Relaxed structures from a DFT study of C on O's site next to W on Hf's site in HfO2 (P21/c)

They can include metastable forms and reference structures, such as a clean host or a free molecule. Learned potentials proposed many of the starting structures, and made any amorphous part.

A periodic cell (CHf47O95W, charge -1, net moment 1 μB), relaxed in r2SCAN:
144
Lattice="-4.2421 10.3633 -5.2226 4.2421 10.3633 5.2226 11.0983 -5.1817 -5.2226" pbc="T T T"
Hf 7.715 7.522 -8.931
O 5.998 6.678 -8.146
C 6.796 4.092 -7.669
O 6.668 9.156 -7.725
O 8.516 1.708 -7.035
O 8.399 6.823 -7.016
O 3.361 6.923 -7.015
Hf 5.14 2.864 -6.751
Hf 5.119 7.983 -6.766
Hf -0.023 7.985 -6.749
Hf 7.315 0.235 -6.315
W 7.309 5.231 -6.298
Hf 2.205 5.406 -6.309
Hf 2.204 10.571 -6.299
Hf 7.308 10.588 -6.311
O 9.029 -0.872 -6.03
O 3.906 4.307 -6.002
O 9.069 4.33 -6.017
O -1.179 9.503 -6.048
O 3.92 9.505 -6.021
O 9.013 9.478 -6.021
O 10.882 -3.863 -5.395
O 5.791 6.466 -5.407
O 10.863 1.333 -5.337
O 5.751 1.358 -5.329
O 0.625 6.517 -5.334
O 10.843 6.509 -5.323
O 0.63 11.7 -5.328
O 5.745 11.695 -5.334
O 10.841 11.694 -5.34
O 1.121 9.026 -5.107
O 6.231 9.01 -5.113
O 6.253 3.865 -5.043
O 8.065 0.894 -4.427
O 2.943 6.062 -4.412
O -2.163 11.232 -4.438
O 2.933 11.224 -4.394
O 8.057 11.23 -4.408
O 8.061 6.008 -4.333
Hf 9.771 -0.214 -4.13
Hf 4.659 4.973 -4.129
Hf 9.784 4.964 -4.107
Hf -0.46 10.143 -4.137
Hf 4.665 10.143 -4.137
Hf 9.781 10.149 -4.129
Hf 9.795 15.375 -4.123
Hf 6.886 2.366 -3.68
Hf 11.991 2.374 -3.699
Hf 6.899 7.537 -3.724
Hf 1.762 7.56 -3.695
Hf 11.988 7.558 -3.698
Hf 1.754 12.734 -3.686
Hf 6.9 12.747 -3.689
Hf 11.978 12.766 -3.707
O 8.527 -1.635 -3.396
O 8.609 3.446 -3.408
O 3.485 3.47 -3.409
O -1.583 8.6 -3.449
O 3.487 8.637 -3.419
O 8.607 8.63 -3.425
O -1.657 13.807 -3.39
O 3.48 13.817 -3.426
O 8.592 13.856 -3.418
O 5.305 1.259 -2.718
O 10.412 1.279 -2.726
O 0.199 6.433 -2.722
O 10.423 6.444 -2.71
O 5.309 6.452 -2.748
O 0.178 11.608 -2.715
O 5.307 11.631 -2.729
O 10.421 11.619 -2.724
O 5.295 16.805 -2.722
O 5.776 -1.248 -2.492
O 0.686 3.927 -2.499
O 5.788 3.932 -2.473
O 10.918 3.93 -2.49
O 0.701 9.105 -2.494
O 5.802 9.118 -2.507
O 10.914 9.111 -2.496
O 0.653 14.266 -2.481
O 5.793 14.298 -2.497
O 2.511 1.725 -1.817
O 7.617 1.727 -1.783
O 12.731 1.724 -1.799
O 2.512 6.899 -1.796
O 7.596 6.934 -1.777
O 12.734 6.91 -1.801
O 2.497 12.091 -1.792
O 7.63 12.099 -1.81
O 2.49 17.274 -1.799
Hf -0.886 2.811 -1.53
Hf 4.227 2.807 -1.514
Hf 9.343 2.81 -1.515
Hf -0.881 7.982 -1.53
Hf 4.236 7.996 -1.529
Hf 9.335 7.996 -1.517
Hf -0.955 13.132 -1.517
Hf 4.226 13.172 -1.529
Hf 1.337 0.212 -1.113
Hf 1.329 5.395 -1.083
Hf 6.442 5.405 -1.084
Hf 11.558 5.407 -1.075
Hf 1.319 10.578 -1.084
Hf 6.453 10.598 -1.106
Hf 1.315 15.753 -1.085
O 3.04 4.299 -0.789
O 8.162 4.325 -0.812
O 13.271 4.319 -0.812
O 3.051 9.5 -0.818
O 8.171 9.517 -0.819
O 3.048 14.682 -0.823
O 4.863 6.512 -0.118
O 9.958 6.525 -0.112
O 4.873 11.7 -0.126
O 0.236 3.838 0.111
O 5.355 3.847 0.131
O 10.468 3.848 0.115
O 0.258 9.024 0.116
O 5.366 9.027 0.1
O 10.468 9.04 0.113
O 0.233 14.2 0.114
O 5.356 14.213 0.111
O 0.259 19.387 0.067
O 2.063 6.038 0.821
O 7.171 6.036 0.822
O 12.257 6.058 0.808
O 2.063 11.225 0.813
O 7.182 11.236 0.804
O 2.057 16.387 0.806
Hf 3.776 4.944 1.109
Hf 8.904 4.968 1.091
Hf 3.793 10.146 1.075
Hf 8.902 10.155 1.086
Hf 3.78 15.334 1.082
Hf 5.999 7.552 1.518
Hf 11.115 7.571 1.531
Hf 6.009 12.744 1.514
O 2.617 8.637 1.795
O 7.724 8.634 1.786
O 2.618 13.813 1.792
O 4.43 6.428 2.496
O 4.442 11.621 2.471
O 4.927 9.106 2.701
Hf 3.352 8.001 3.701
